SrAgBiTe$_3$ (P2$_1$/m)
functional: r²SCAN+rVV10
hole eff. mass (b direction): 0.29 m_0
hole effective mass along a: 4.4 m_0
effective hole mass along the ab-plane normal: 41 m_0

Am$_2$O(PO$_4$)$_2$ (Cmce)
functional: DFT (r2SCAN)
d$_{NN}$(P–O): 1.52 Å
d$_{NN}$(Am–O): 2.04 Å

C$_7$H$_9$CuMo$_3$N$_5$O$_{10}$ (P2$_1$/m)
functional: r²SCAN+rVV10
Cu 3d PDOS per atom integrated over occupied states: 9.2
occupied Cu 3d band center relative to the valence band maximum: -2.22 eV
Mo 4d PDOS per atom integrated over occupied states: 3.4
occupied Mo 4d band center relative to the valence band maximum: -4.71 eV
C 2p PDOS per atom integrated over occupied states: 2.7
occupied C 2p band center relative to the valence band maximum: -4.69 eV

K$_2$Pt(IO$_3$)$_6$ (R$\bar{3}$)
functional: DFT (r2SCAN)
formation energy from the elements: -0.6 eV atom⁻¹

C$_{18}$H$_8$Cl$_2$CuI$_2$N$_2$O$_2$ (P2$_1$/c)
functional: r²SCAN+rVV10
total magnetic moment per atom: 0.0 μ_B/atom

Rb$_2$NaInCl$_6$ (Fm$\bar{3}$m)
functional: r²SCAN+rVV10
cell volume per atom: 28 A^3/atom

TaNbB$_3$ (Cmcm)
functional: DFT (r2SCAN)
average QTAIM charge of Ta: 1.16 e
average QTAIM charge of Nb: 1.43 e
average QTAIM charge of B: -0.86 e

CsYbGaTe$_3$ (Cmcm)
functional: r²SCAN+rVV10
EFG V$_{zz}$ (Cs): 2.47 ×10²¹ V/m²
asymmetry parameter of the electric field gradient at Cs: 0.22
modulus of the cesium nuclear quadrupole coupling e²Qq/h: 0.204 MHz
highest Cs NQR frequency: 0.044 MHz
EFG V$_{zz}$ (Ga): 4.79 ×10²¹ V/m²
asymmetry parameter of the electric field gradient at Ga: 0.97